Computed values

* ordered AgGa$_{0.5}$Al$_{0.5}$S$_{2}$ (101) (I$\bar{4}$, #82): DFT-r2SCAN surface formation energy 0.47 J m⁻²
* BiCd$_{2}$O$_{2}$(AsO$_{4}$) (Cmc2$_{1}$, #36): r²SCAN, for its lowest face surface energy 0.53 J m⁻², ionization potential of the surface 6.01 eV
* ordered Mg$_{0.5}$Hg$_{0.5}$Se (I$\bar{4}$2d, #122), neutral vacant mercury site: r²SCAN+rVV10 total magnetic moment change ΔM upon vacancy formation 0.00 μ_B
* hafnium zirconium oxide (Hf$_{2}$Zr$_{2}$O) (P4/mmm, #123), (001)-oriented surface: DFT-r2SCAN surface formation energy 1.71 J m⁻²
* Mg5Pd2 (P63/mmc), (0001) surface: DFT-r2SCAN vacuum work function 3.37 eV
* barium copper arsenide (BaCu$_{2}$As$_{2}$) (I4/mmm, #139): DFT-r2SCAN bulk elastic modulus 63 GPa
* ZnInAlO4 (Cmcm), (112) surface: DFT-r2SCAN surface formation energy 1.19 J m⁻²
* La2Al7 (C2/m), (20-3) surface: DFT-r2SCAN surface formation energy 0.94 J m⁻²